r²SCAN+rVV10 predicts that Y4Se2S(0001) surface [R-3m, #166] (outermost layer Y, subsurface Se) has a tensile surface stress τ averaged over in-plane directions of 0.4 N/m. DFT-r2SCAN gives CaBiO2F(10-1) surface [P21/m, #11] (outermost layer O, subsurface CaBi) a tensile surface stress τ averaged over in-plane directions of 0.1 N/m. DFT-r2SCAN predicts that the (101) surface of Ba2LuO4 [I4/mmm] (ending in half a plane of O over Ba) has a tensile surface stress τ averaged over in-plane directions of -0.3 N/m. DFT-r2SCAN gives delafossite AgInO2(11-20) surface (outermost layer AgInO2, subsurface AgInO2) a tensile surface stress τ averaged over in-plane directions of 0.5 N/m. DFT-r2SCAN predicts that Sc2Pd2In(201) surface [P4/mbm, #127] (outermost layer Pd, subsurface Sc) has a tensile surface stress τ averaged over in-plane directions of 1.1 N/m. r²SCAN+rVV10 predicts that MgCd3Te4(100) surface [P-43m, #215] (outermost layer a half-occupied layer of Cd, subsurface 2 Te) has a tensile surface stress τ averaged over in-plane directions of 0.1 N/m. DFT-r2SCAN gives GdRu2P2(101) surface [I4/mmm, #139] (outermost layer P, subsurface Ru) a tensile surface stress τ averaged over in-plane directions of 1.3 N/m. DFT-r2SCAN predicts that SrAg2Al5(011) surface [Immm, #71] (outermost layer a half-occupied layer of Sr, subsurface Al) has a tensile surface stress τ averaged over in-plane directions of 1.1 N/m. DFT-r2SCAN gives GdSi(210) surface [Pnma, #62] (outermost layer Si, subsurface Gd) a tensile surface stress τ averaged over in-plane directions of 1.2 N/m. DFT-r2SCAN predicts that L12 TiRh3(110) surface (outermost layer a half-occupied layer of Rh, subsurface TiRh) has a tensile surface stress τ averaged over in-plane directions of 1.6 N/m. r²SCAN+U predicts that Ag3FeV2O8(100) surface [C2/c, #15] (outermost layer AgO (out of AgVO2), subsurface VO (out of AgVO2) and O) has a tensile surface stress τ averaged over in-plane directions of 0.3 N/m. DFT-r2SCAN predicts that SmCoGa5(100) surface [P4/mmm, #123] (outermost layer a half-occupied layer of Ga, subsurface SmCoGa2) has a tensile surface stress τ averaged over in-plane directions of 1.1 N/m. DFT-r2SCAN gives CdSe(111) surface [Fm-3m, #225] (outermost layer a half-occupied layer of Se, subsurface Cd) a tensile surface stress τ averaged over in-plane directions of 0.0 N/m. DFT-r2SCAN gives Pd5SnAs(100) surface [P4/mmm, #123] (outermost layer a half-occupied layer of Pd2Sn, subsurface Pd3As) a tensile surface stress τ averaged over in-plane directions of 0.8 N/m. DFT-r2SCAN predicts that Ag2HgGeS4(001) surface [I-42m, #121] (outermost layer a half-occupied layer of Ag, subsurface 2 S) has a tensile surface stress τ averaged over in-plane directions of 0.0 N/m. DFT-r2SCAN gives Tb2Cu2In(201) surface [P4/mbm, #127] (outermost layer Cu, subsurface Tb) a tensile surface stress τ averaged over in-plane directions of 0.8 N/m. r²SCAN+rVV10 predicts that Tm6CoBi2(10-10) surface [P-62m, #189] (outermost layer Tm, subsurface Bi) has a tensile surface stress τ averaged over in-plane directions of 0.3 N/m. DFT-r2SCAN predicts that the (001) surface of Y2Al [Pnma] (ending in Y over Al) has a tensile surface stress τ averaged over in-plane directions of 1.0 N/m. DFT-r2SCAN gives ThSiSe(101) surface [I4/mmm, #139] (outermost layer a half-occupied layer of Si, subsurface Se) a tensile surface stress τ averaged over in-plane directions of 1.5 N/m. DFT-r2SCAN predicts that YPdGa2(010) surface [Cmcm, #63] (outermost layer Pd, subsurface 2 Ga) has a tensile surface stress τ averaged over in-plane directions of 0.8 N/m. r²SCAN+rVV10 predicts that ThBi2(101) surface [P4/nmm, #129] (outermost layer Bi, subsurface Bi and Th) has a tensile surface stress τ averaged over in-plane directions of 1.4 N/m. DFT-r2SCAN predicts that A15 Cr3Si(111) surface (outermost layer a half-occupied layer of Cr, subsurface Si) has a tensile surface stress τ averaged over in-plane directions of -1.2 N/m. DFT-r2SCAN predicts that the (100) surface of MgCuAl2 [Cmcm] (ending in MgCuAl2 over MgCuAl2) has a tensile surface stress τ averaged over in-plane directions of 1.0 N/m. DFT-r2SCAN gives the (001) surface of LaMnNiGe2 [I-4m2] (ending in half a plane of La over Ge) a tensile surface stress τ averaged over in-plane directions of 0.8 N/m. r²SCAN+rVV10 predicts that AgGaTeSe(010) surface [Cc, #9] (outermost layer AgTe, subsurface GaSe) has a tensile surface stress τ averaged over in-plane directions of 0.8 N/m. DFT-r2SCAN gives SrIr2B2(001) surface [Fddd, #70] (outermost layer Ir, subsurface SrB2) a tensile surface stress τ averaged over in-plane directions of 0.7 N/m. DFT-r2SCAN gives La3SnO2(110) surface [I4/mmm, #139] (outermost layer a half-occupied layer of La, subsurface LaSnO2) a tensile surface stress τ averaged over in-plane directions of -0.2 N/m. DFT-r2SCAN predicts that Pd4Ge(110) surface [Cmmm, #65] (outermost layer Pd, subsurface Pd and Ge) has a tensile surface stress τ averaged over in-plane directions of 0.8 N/m. DFT-r2SCAN gives A15 Mo3Sn(111) surface (outermost layer a half-occupied layer of Mo, subsurface Sn) a tensile surface stress τ averaged over in-plane directions of 3.0 N/m. DFT-r2SCAN gives the (101) surface of TbRu2Ge2 [I4/mmm] (ending in Ge over Ru) a tensile surface stress τ averaged over in-plane directions of 1.8 N/m. DFT-r2SCAN predicts that EuCr2As2(101) surface [I4/mmm, #139] (outermost layer As, subsurface Cr) has a tensile surface stress τ averaged over in-plane directions of 0.4 N/m. DFT-r2SCAN predicts that the (010) surface of CaPb2UO6 [P21/c] (ending in O over O) has a tensile surface stress τ averaged over in-plane directions of 0.0 N/m.